| formula | case | theory | remark | O 1s binding energy shift in the initial-state approximation, relative to the O mean in the pristine film [eV] | O 1s binding energy shift in the initial-state approximation, relative to the same atom without the defect [eV] |
|---|---|---|---|---|---|
| amorphous InGaZnO₄ quenched at 270 K/ps | O atom (bonded to 3 Ga; to 2 Ga without the defect; 3.64 Å from the defect) at interstitial H (charge -1; as a hydroxyl; nearest metals Ga at 2.5 Å, Ga at 2.6 Å, Zn at 2.6 Å, Ga at 2.8 Å and Zn at 2.9 Å) | r2SCAN | not checked against measurements; a learned potential made the glass; it may ionize in a larger cell; metals trap two of the electrons, and in HSE06 such forms are almost never as stable as charge +1; without the cell's charged background, about 0.2 eV higher per unit of positive charge; with the core hole its sign may differ | 0.24 | 0.32 |
| non-crystalline In-Ga oxide of metal composition In:Ga = 1:1 | O atom (bonded to 1 In and 2 Ga; 2.51 Å from the defect) at an O vacancy (charge 0; the missing O was bonded to 2 In and 1 Ga; nearest metals In at 1.6 Å, In at 1.8 Å, Ga at 2.2 Å, Ga at 3.6 Å and Ga at 3.7 Å) | r2SCAN | not checked against measurements; a learned potential made the glass; with the core hole its sign may differ | 0.41 | 0.51 |
| amorphous InGaZnO_x (In/Ga/Zn molar ratio 5/1/3) | O atom (bonded to 3 In and 1 Zn; 2.74 Å from the defect) at interstitial H (charge +1; as a hydroxyl; nearest metals Zn at 2.4 Å, In at 2.7 Å, Ga at 2.8 Å, In at 2.8 Å and Zn at 3.0 Å) | r2SCAN | not checked against measurements; a learned potential made the glass; without the cell's charged background, about 0.2 eV higher per unit of positive charge; with the core hole its sign may differ | 0.08 | 0.10 |